## MnCrO4 (I-4)
r2SCAN+U results
largest site-resolved magnetic moment: 3.92 μB
saturation magnetic polarisation J<sub>s</sub>: 0.00 T
energy of the lowest non-ferromagnetic order relative to the ferromagnetic state: -11.2 meV per magnetic atom
observed: Mn0.5Cr0.5O2 (alloy, orthorhombically distorted rutile, CaCl2 type, Pnnm): saturation moment per atom = 0.107 μB

## lithium tetraselenophosphate (I-42m)
r2SCAN results
mass density: 3.31 g/cm^3
energy relative to competing phases: 22 meV atom⁻¹
cohesion energy: 3.17 eV per atom

## RbKNaSb (F-43m)
HSEsol results
mean atomic volume: 33.4 Å^3/atom

## Fe<sub>3</sub>O<sub>5</sub> (C2/c)
r2SCAN results
mean atomic volume: 10.1 Å^3/atom

## Pt<sub>2</sub>CuAl (I4/mmm)
r2SCAN results
mean atomic volume: 13.8 Å^3/atom

## LiMo<sub>3</sub>Se<sub>3</sub>Br (P-1), NSP calculation
r2SCAN results
compression modulus: 51 GPa

## NaBiV2O6 (P4mm)
r2SCAN results
net magnetization: 0.20 Bohr magnetons per atom

## K<sub>2</sub>SnAs<sub>2</sub> (Ibam)
r2SCAN results
net magnetization: 0.00 Bohr magnetons per atom

## CNTSe (C2)
r2SCAN+rVV10 results
mean atomic volume: 21.9 Å^3/atom

## TiVF<sub>6</sub> (P312), element: V
r2SCAN+U+V (U and V by linear response) results
maximum local magnetic moment (r2SCAN+U+V): 2.28 μB

## CuNi<sub>2</sub>O<sub>2</sub>(BO<sub>3</sub>) (P2/m)
r2SCAN results
mean atomic volume: 9.1 Å^3/atom

## zinc aluminum telluride (I-4)
HSE06 results
theoretical E<sub>g</sub>: 2.45 eV

## LiMnNi2 (Fm-3m)
r2SCAN results
mass density: 6.52 g/cm^3
energy relative to competing phases: 91 meV atom⁻¹
cohesion energy: 3.61 eV per atom
Fermi-level density of states: 0.41 per eV per atom

## Zr3I5Cl (P21/m)
HSE06 results
theoretical E<sub>g</sub>: 0.38 eV

## Zr<sub>2</sub>N<sub>2</sub>Te (P-3m1)
PBE results
mean atomic volume: 16.9 Å^3/atom

## Ca<sub>2</sub>Ti<sub>5</sub>O<sub>12</sub> (P-1)
r2SCAN results
energy relative to competing phases: 82 meV atom⁻¹

## SrMn<sub>2</sub>O<sub>4</sub> (P2<sub>1</sub>/m)
r2SCAN+rVV10 results
largest site-resolved magnetic moment: 3.16 μB
saturation magnetic polarisation J<sub>s</sub>: 0.00 T
energy of the lowest non-ferromagnetic order relative to the ferromagnetic state: -90.1 meV per magnetic atom

## Cs<sub>2</sub>Li<sub>2</sub>Hg<sub>3</sub>S<sub>5</sub> (Cm)
r2SCAN+rVV10 results
ΔE<sub>f</sub>: -0.87 eV per atom

## GdPtAu (Pnma)
r2SCAN results
remark: the magnetic order is undecided
net magnetization: 2.40 Bohr magnetons per atom

## lead fluorobromide (Pnma)
r2SCAN results
ΔE<sub>f</sub>: -1.85 eV per atom

## Na<sub>2</sub>CoI<sub>4</sub> (I-42m)
r2SCAN results
largest site-resolved magnetic moment: 2.49 μB
saturation magnetic polarisation J<sub>s</sub>: 0.11 T
energy of the lowest non-ferromagnetic order relative to the ferromagnetic state: 0.0 meV per magnetic atom

## CoCO2Br2 (I-42d)
r2SCAN+rVV10 results
largest altermagnetic splitting between spin-up and spin-down bands: 0.05 eV
stabilization energy of the best altermagnetic state over the best non-altermagnetic state: 12.1 meV per magnetic atom

## Na<sub>2</sub>Mn<sub>3</sub>Cl<sub>8</sub> (R-3m)
r2SCAN results
ΔE<sub>f</sub>: -1.77 eV per atom

## SrAl2H8 (C2/m)
HSE06 results
ΔE<sub>f</sub>: -0.21 eV per atom

## SiB<sub>2</sub>O<sub>5</sub> (C2)
HSE06 results
net magnetization: 0.00 Bohr magnetons per atom

## SrMgVN<sub>3</sub> (C2/c)
r2SCAN results
net magnetization: 0.00 Bohr magnetons per atom

## NaBaSb (Pnma)
r2SCAN+rVV10 results
ΔE<sub>f</sub>: -1.06 eV per atom

## AgScSe<sub>2</sub> (R3m)
r2SCAN results
mass density: 5.42 g/cm^3
energy relative to competing phases: 8 meV atom⁻¹
cohesion energy: 4.26 eV per atom
observed: AgScSe2 (orthorhombic, AgErSe2 type, P212121): density = 5.33 g/cm³ (X-ray density)

## tetragonal TiZnCu2S4 (P-42m, #111)
HSE06 results
theoretical E<sub>g</sub>: 2.08 eV

## Y2Cr4Al3C3 (C2/m)
r2SCAN results
ΔE<sub>f</sub>: -0.35 eV per atom

## Cs<sub>2</sub>MgI<sub>2</sub>Br<sub>2</sub> (Pnma)
r2SCAN+rVV10 results
mass density: 3.88 g/cm^3
energy relative to competing phases: 44 meV atom⁻¹
cohesion energy: 3.05 eV per atom

## NbSe<sub>2</sub>Br<sub>2</sub> (C2/m)
vdW-DF-cx results
exfoliation energy (E<sub>exf</sub>): 16.7 meV Å⁻²